DFT results

harmonic transition-state theory on RPBE//rev-vdW-DF2 gives the reaction Mo(Cp)* → Mo(cyclo[CCHCHCHCH])* + H* on Mo(110) (remark: the barrier may be too low, as DFT didn't follow the whole path) a log10 of the forward rate constant in s⁻¹ (200 °C) of 6.9, a log10 of the forward rate constant in s⁻¹ (300 °C) of 8.0, a log10 of the forward rate constant in s⁻¹ (400 °C) of 8.9 and a log10 of the backward rate constant in s⁻¹ (300 °C, per site at unit coverages) of 4.7.
harmonic transition-state theory on r²SCAN+rVV10//rev-vdW-DF2 gives the reaction CH3C(CH2)C(CH3)CH2O* → dmbd* + O* on Ru(10-15) (dmbd: 2,3-dimethylbutadiene) (remark: the same calculation in rev-vdW-DF2 missed its lab check on barriers) a log10 of the forward rate constant in s⁻¹ (200 °C) of 5.0, a log10 of the forward rate constant in s⁻¹ (300 °C) of 6.4, a log10 of the forward rate constant in s⁻¹ (400 °C) of 7.4 and a log10 of the backward rate constant in s⁻¹ (300 °C, per site at unit coverages) of -6.7.